First-principles data

compound, symmetry, system, theory, remark, result
La2ScZn(110), #99, 10.0 Å thick, HSE06, doubtful: it includes the strain energy of another functional's geometry, surface energy γ 0.8 J/m^2
Rb2NaMnO4, #11, "substitutional S on the O site (site 1 of 3), 1 out of 16", r²SCAN, -, ΔE_sub 2.0 eV
Mg6ZnGa, Fmmm, "Sn substituting for Mg (next to 2 Ga, 8 Mg and 2 Zn), 1 in 24", PBEsol, doubtful: it relaxed to a cell whose proportions differ from the given one's by over 8%, D(E) averaged from about 0.4 eV below to about 0.4 eV above EF 0.393 states/eV per atom
Co3PdPtNi3, #69, -, OFR2, -, net spin moment 1.1 μB/atom